First-principles data

At the DFT (r2SCAN) level, the (110) surface of La3SiBr3 (I4132) shows a work function of 2.7 eV.
At the HSE06, as a correction to r2SCAN+rVV10 level, the (001) surface of Sr3Ga2O6 (I4/mmm) shows an ionisation energy by HSE06 of 5.08 eV and an electron affinity by HSE06 at the most stable face of 2.18 eV.
According to the study of a defect (r2SCAN, against HSE06's band edges, with one trapped carrier's self-interaction removed), titanium incorporated on the germanium sublattice (Ti_{Ge}) in ordered Sn0.875Ge0.125O2 (Immm, #71) has a defect's formation energy in mid-gap, under the growth that favours it of -0.04 eV.
At the r2SCAN+rVV10 level, Sn2SeS (Pmc21) shows a computed band gap of 0.7 eV.
According to r2SCAN+rVV10, ZrTeS (P21/m) (orbitals: S Te Zr) has a share of Zr d at the bottom of a free layer's empty states of 78 %.
At the DFT (r2SCAN) level, the (103) surface of CaNi5B2 (Immm) (no spin) shows a work function of 4.2 eV.
At the DFT (r2SCAN) level, Th2AsON (P3m1, #156) shows a density of 9.47 g/cm³, an energy above competing phases of -25 meV/atom and a cohesive energy of 7.02 eV/atom.
According to DFT (r2SCAN), Rh5Pt4 (I4/mmm) has a shear modulus of 122 GPa and a Young's modulus of 319 GPa.
At the HSE06+TS (on r2SCAN+rVV10's structures) level, HfSe3 (hafnium triselenide) (P21/m, #11) (scheme: MBD-FI, parts: layers) shows an exfoliation energy in HSE06+TS of 24.7 meV/Å².
According to DFT (PBEsol), a neutral N vacancy in Hf2CuN (Cmcm) has a change of the net moment by a vacancy of 0.00 μB.
At the DFT (r2SCAN) level, the Hf2Ta2Rh(105) surface (I4/mmm, #139) shows a surface energy of 2.2 J/m2.
According to DFT (r2SCAN), Sr4Zr3O10 (Fmm2, #42) has a net moment of 0.0 μB/atom.